First-principles data

compound; case; theory; remark; metal–dielectric conduction band offset (CBO) relative to E_F [eV]
stack of monoclinic ZrO2(010) between TiN(001) electrodes; interface 1; r²SCAN; "one small model of the interface; the same calculation in HSE06 failed its lab check"; 0.38
stack of orthorhombic Hf0.5Zr0.5O2 between W(001) electrodes; interface 1; r²SCAN; "one small model of the interface; the same calculation in HSE06 failed its lab check"; 0.76
a stack of monoclinic HfO2(001) between TiN(111) electrodes; interface 1; r²SCAN; "one small model of the interface; the same calculation in HSE06 failed its lab check"; 0.50
a stack of monoclinic HfO2(001) between TaC(001) electrodes; interface 2; LAK; "one small model of the interface; the same calculation in HSE06 failed its lab check"; 0.74
a stack of monoclinic HfO2(010) between Mo(110) electrodes; interface 1; GGA-PBEsol; "one small model of the interface; the same calculation in HSE06 failed its lab check"; 0.87
stack of monoclinic HfO2(010) between Pt(111) electrodes; interface 2; GGA-PBEsol; "one small model of the interface; the same calculation in HSE06 failed its lab check"; 1.79
stack of amorphous HfO2 and amorphous SiO2 between TiN(001) electrodes with 1.7 more O per nm²; interface 2 (with the amorphous SiO2); HSE; "one small model of the interface; this method failed its lab check"; 3.00
a stack of amorphous Al2O3 between TiN(001) electrodes with 5.2 more O per nm²; interface 1; HSE; "one small model of the interface; this method failed its lab check"; 3.43
Pt(111)/amorphous SiO2/Pt(111) MIM structure; interface 2; GGA-PBEsol; "one small model of the interface; the same calculation in HSE06 failed its lab check"; 3.34
W(110)/a-SiO2/W(110) stack with 1.8 additional O atoms per nm²; interface 2; HSE; "one small model of the interface; this method failed its lab check"; 2.91
W(110)/amorphous Al2O3/W(110) MIM structure; interface 2; r²SCAN; "one small model of the interface; the same calculation in HSE06 failed its lab check"; 1.12
Mo(110)/amorphous Al2O3/Mo(110) MIM structure; interface 1; HSE; "one small model of the interface; this method failed its lab check"; 1.88